First-principles data

In5P2As2Sb (C2) | DFT (PBEsol) | shear modulus (Hill average) 26.71 GPa | Young's modulus (Hill average) 69.10 GPa | Poisson's ratio (Hill average) 0.294 | Vickers hardness (empirical estimate) 4.032 GPa | longitudinal speed of sound in a polycrystal 4.137 km/s | transverse speed of sound in a polycrystal 2.236 km/s
tetragonal PdRhV2 (No. 123) | PET-OMat-S (machine-learned potential) | shear modulus (Hill average) 93.60 GPa | Young's modulus (Hill average) 242.4 GPa | elastic constant C11 381.0 GPa | elastic constant C12 68.70 GPa | elastic constant C13 141.6 GPa | elastic constant C33 307.9 GPa
Y3BiO6 (R-3) | MACE-MPA-0 (machine-learned potential) | shear modulus (Hill average) 50.49 GPa | Young's modulus (Hill average) 133.4 GPa | elastic constant C11 198.9 GPa | elastic constant C12 81.90 GPa | elastic constant C13 97.69 GPa | elastic constant C33 165.3 GPa
Mg2Sn3O8 (C2/m), on the lattice of Mg2Ru3O8 | DFT (PBEsol) | shear modulus (Hill average) 42.93 GPa | Young's modulus (Hill average) 121.0 GPa | Poisson's ratio (Hill average) 0.409 | longitudinal speed of sound in a polycrystal 6.628 km/s | transverse speed of sound in a polycrystal 2.601 km/s
triclinic Ga3AlAu4O8 (No. 1) | MACE-MPA-0 (machine-learned potential) (remark: doubtful: it relaxed to a cell whose proportions differ from the given one's by over 8%) | shear modulus (Hill average) 27.62 GPa | Young's modulus (Hill average) 67.47 GPa | Poisson's ratio (Hill average) 0.221 | longitudinal speed of sound in a polycrystal 3.264 km/s | transverse speed of sound in a polycrystal 1.952 km/s | elastic Debye temperature 252.7 K
CaNi2AlAs (I-4m2) | MACE-MPA-0 (machine-learned potential) | shear modulus (Hill average) 32.97 GPa | Young's modulus (Hill average) 86.75 GPa | elastic constant C11 115.2 GPa | elastic constant C12 38.08 GPa | elastic constant C13 70.53 GPa | elastic constant C33 136.4 GPa
La2W2C3 (C2/m) | PET-OMat-S (machine-learned potential) | shear modulus (Hill average) 77.92 GPa | Young's modulus (Hill average) 196.6 GPa | Poisson's ratio (Hill average) 0.262 | longitudinal speed of sound in a polycrystal 4.972 km/s | transverse speed of sound in a polycrystal 2.825 km/s | elastic Debye temperature 366.8 K
rhombohedral Ni2Pd3CoFe2 (No. 160) | MACE-MPA-0 (machine-learned potential) | shear modulus (Hill average) 66.20 GPa | Young's modulus (Hill average) 175.8 GPa | elastic constant C11 274.0 GPa | elastic constant C12 126.0 GPa | elastic constant C13 106.8 GPa | elastic constant C33 305.1 GPa
monoclinic Sb6S2Te7 (No. 12) | MACE-MPA-0+D3(BJ) (machine-learned potential) | shear modulus (Hill average) 16.13 GPa | Young's modulus (Hill average) 41.92 GPa | Poisson's ratio (Hill average) 0.299 | longitudinal speed of sound in a polycrystal 2.993 km/s | transverse speed of sound in a polycrystal 1.602 km/s | elastic Debye temperature 171.9 K
CSe2 (P42/mnm) | r2SCAN+D3(BJ) | shear modulus (Hill average) 2.11 GPa | Young's modulus (Hill average) 5.58 GPa | elastic constant C11 6.29 GPa | elastic constant C12 3.93 GPa | elastic constant C13 5.50 GPa
hexagonal La2RbCsO4 (No. 187) | DFT (PBEsol) | shear modulus (Hill average) 31.92 GPa | Young's modulus (Hill average) 83.34 GPa | elastic constant C11 154.6 GPa | elastic constant C12 59.10 GPa | elastic constant C13 32.26 GPa
monoclinic Zr4Se5S3 (No. 6) | r2SCAN+D3(BJ) | shear modulus (Hill average) 19.75 GPa | Young's modulus (Hill average) 49.66 GPa | Poisson's ratio (Hill average) 0.258
GeSeTe (P1) | rev-vdW-DF2 | shear modulus (Hill average) 12.05 GPa | Young's modulus (Hill average) 30.93 GPa | Poisson's ratio (Hill average) 0.283
orthorhombic AlCuAgCo (No. 47) | MACE-MPA-0 (machine-learned potential) | shear modulus (Hill average) 52.65 GPa | Young's modulus (Hill average) 139.6 GPa | Poisson's ratio (Hill average) 0.326 | longitudinal speed of sound in a polycrystal 5.085 km/s | transverse speed of sound in a polycrystal 2.583 km/s | elastic Debye temperature 361.6 K
Mn3Co4Si (I4/mmm) | PET-OMat-S (machine-learned potential) | shear modulus (Hill average) 101.6 GPa | Young's modulus (Hill average) 262.7 GPa | elastic constant C11 375.3 GPa | elastic constant C12 96.10 GPa | elastic constant C13 167.7 GPa | elastic constant C33 293.6 GPa
rhombohedral GaIn4N5 (No. 166) | MACE-MPA-0 (machine-learned potential) | shear modulus (Hill average) 87.66 GPa | Young's modulus (Hill average) 225.7 GPa | elastic constant C11 299.5 GPa | elastic constant C12 133.0 GPa | elastic constant C13 99.55 GPa | elastic constant C33 330.7 GPa
monoclinic Pd4Os3 (No. 12) | PET-OMat-S (machine-learned potential) | shear modulus (Hill average) 113.8 GPa | Young's modulus (Hill average) 292.9 GPa | Poisson's ratio (Hill average) 0.287 | longitudinal speed of sound in a polycrystal 4.894 km/s | transverse speed of sound in a polycrystal 2.674 km/s | elastic Debye temperature 361.1 K
monoclinic Ag3RuCa2O6 (No. 12) | MACE-MPA-0 (machine-learned potential) | shear modulus (Hill average) 28.91 GPa | Young's modulus (Hill average) 77.92 GPa | Poisson's ratio (Hill average) 0.348 | longitudinal speed of sound in a polycrystal 4.780 km/s | transverse speed of sound in a polycrystal 2.310 km/s | elastic Debye temperature 311.1 K
α-oxygen, started as C2/m | r2SCAN+D3(BJ) | shear modulus (Hill average) 1.70 GPa | Young's modulus (Hill average) 4.50 GPa | largest spin moment on one atom 0.659 μB | Poisson's ratio (Hill average) 0.319
wurtzite InP (P63mc) | PET-OMat-S+D3(BJ) (machine-learned potential) | shear modulus (Hill average) 31.23 GPa | Young's modulus (Hill average) 80.51 GPa | elastic constant C11 107.9 GPa | elastic constant C12 47.83 GPa | elastic constant C13 33.20 GPa | elastic constant C33 128.2 GPa [measured: InP (F-43m): shear modulus = 33 GPa, Young's modulus = 86 GPa]
HgCdZn5O7 (R3m) | MACE-MPA-0 (machine-learned potential) | shear modulus (Hill average) 27.71 GPa | Young's modulus (Hill average) 76.74 GPa | elastic constant C11 155.7 GPa | elastic constant C12 81.69 GPa | elastic constant C13 79.34 GPa | elastic constant C33 213.4 GPa
trigonal InAl5As3Bi3 (No. 156), on the lattice of InAl5As3Sb3 | MACE-MPA-0 (machine-learned potential) | shear modulus (Hill average) 18.12 GPa | Young's modulus (Hill average) 49.89 GPa | elastic constant C11 92.02 GPa | elastic constant C12 51.39 GPa | elastic constant C13 53.29 GPa | elastic constant C33 109.0 GPa
trigonal CdCuLuAs2 (No. 156) | PET-MAD-S 1.6 (machine-learned potential) | shear modulus (Hill average) 25.02 GPa | Young's modulus (Hill average) 66.66 GPa | elastic constant C11 123.7 GPa | elastic constant C12 27.71 GPa | elastic constant C13 46.19 GPa | elastic constant C33 108.7 GPa
rhombohedral MnAgTe2 (No. 160) | SevenNet-l3i5 (machine-learned potential) (remark: not the ground state) | shear modulus (Hill average) 12.13 GPa | Young's modulus (Hill average) 33.59 GPa | elastic constant C11 61.39 GPa | elastic constant C12 33.48 GPa | elastic constant C13 42.67 GPa | elastic constant C33 87.09 GPa
YPt3B2 (P6/mmm) | MACE-MPA-0 (machine-learned potential) | shear modulus (Hill average) 95.69 GPa | Young's modulus (Hill average) 249.9 GPa | elastic constant C11 336.2 GPa | elastic constant C12 129.9 GPa | elastic constant C13 163.2 GPa | elastic constant C33 351.0 GPa
Cu4Zn3 (Immm) | PET-OMAD-S (machine-learned potential) | shear modulus (Hill average) 43.17 GPa | Young's modulus (Hill average) 116.4 GPa | Poisson's ratio (Hill average) 0.348 | longitudinal speed of sound in a polycrystal 4.589 km/s | transverse speed of sound in a polycrystal 2.214 km/s | elastic Debye temperature 322.5 K
tetragonal AlCdZr2 (No. 123), on the lattice of Zr2ZnAl | SevenNet-l3i5 (machine-learned potential) (remark: doubtful: it relaxed to a cell whose proportions differ from the given one's by over 8%) | shear modulus (Hill average) 27.75 GPa | Young's modulus (Hill average) 78.51 GPa | elastic constant C11 167.7 GPa | elastic constant C12 142.3 GPa | elastic constant C13 166.6 GPa | elastic constant C33 188.5 GPa
tetragonal OsRb3S4 (No. 139) | MACE-MPA-0 (machine-learned potential) (remark: doubtful: it relaxed to a cell whose proportions differ from the given one's by over 8%) | shear modulus (Hill average) 8.18 GPa | Young's modulus (Hill average) 21.19 GPa | elastic constant C11 46.80 GPa | elastic constant C12 26.47 GPa | elastic constant C13 11.74 GPa | elastic constant C33 11.75 GPa
tetragonal NpSi3 (No. 123) | MACE-MPA-0 (machine-learned potential) | shear modulus (Hill average) 87.61 GPa | Young's modulus (Hill average) 213.2 GPa | Poisson's ratio (Hill average) 0.217 | longitudinal speed of sound in a polycrystal 5.428 km/s | transverse speed of sound in a polycrystal 3.263 km/s | elastic Debye temperature 424.6 K
Co2PtPd (P4/mmm) | SevenNet-l3i5 (machine-learned potential) | shear modulus (Hill average) 78.93 GPa | Young's modulus (Hill average) 207.8 GPa | elastic constant C11 331.8 GPa | elastic constant C12 77.48 GPa | elastic constant C13 149.0 GPa | elastic constant C33 285.5 GPa
tetragonal Al3Zn5La2 (No. 115) | DFT (PBEsol) | shear modulus (Hill average) 41.39 GPa | Young's modulus (Hill average) 105.5 GPa | elastic constant C11 132.7 GPa | elastic constant C12 38.13 GPa | elastic constant C13 63.17 GPa | elastic constant C33 109.1 GPa
cubic AuRuSc2 (No. 225), on the lattice of Sc2RuPd | PET-MAD-S 1.6 (machine-learned potential) | shear modulus (Hill average) 40.21 GPa | Young's modulus (Hill average) 111.2 GPa | elastic constant C11 185.0 GPa | elastic constant C12 144.1 GPa | elastic constant C44 63.02 GPa | Poisson's ratio (Hill average) 0.383